{"formula": "CuLuS2", "sg": "P3m1, no. 156", "xc": "PET-OMAD-S (machine-learned potential)", "stiffness matrix element C44 [GPa]": 10.00, "Voigt-Reuss-Hill Poisson ratio ν_VRH": 0.384, "longitudinal wave velocity of the polycrystalline aggregate [km s⁻¹]": 3.948, "polycrystalline transverse sound velocity [km s⁻¹]": 1.714, "Debye temperature from elastic constants [K]": 217.0}
{"formula": "ordered Sn0.25Si0.75", "sg": "P3m1, no. 156", "case": "-2% biaxial strain parallel to (0001)", "xc": "PBEsol", "stiffness matrix element C44 [GPa]": 34.27, "strain energy [meV atom⁻¹]": 10.47, "mean in-plane stress σ∥ (positive = tensile) [GPa]": -3.712, "Voigt-Reuss-Hill Poisson ratio ν_VRH": 0.302, "longitudinal wave velocity of the polycrystalline aggregate [km s⁻¹]": 6.002, "polycrystalline transverse sound velocity [km s⁻¹]": 3.195}
{"formula": "VWC2", "sg": "P-4m2, no. 115", "xc": "MACE-MPA-0 (machine-learned potential)", "stiffness matrix element C44 [GPa]": 19.03, "Voigt-Reuss-Hill Poisson ratio ν_VRH": 0.429, "longitudinal wave velocity of the polycrystalline aggregate [km s⁻¹]": 4.957, "polycrystalline transverse sound velocity [km s⁻¹]": 1.746, "Debye temperature from elastic constants [K]": 259.8}
{"formula": "ordered AlP0.75As0.25", "sg": "R3m, no. 160", "xc": "GFN1-xTB (tight binding)", "stiffness matrix element C44 [GPa]": 30.89, "Voigt-Reuss-Hill Poisson ratio ν_VRH": 0.280, "Vickers hardness (empirical model) [GPa]": 5.364, "longitudinal wave velocity of the polycrystalline aggregate [km s⁻¹]": 6.606, "polycrystalline transverse sound velocity [km s⁻¹]": 3.650, "Debye temperature from elastic constants [K]": 435.7}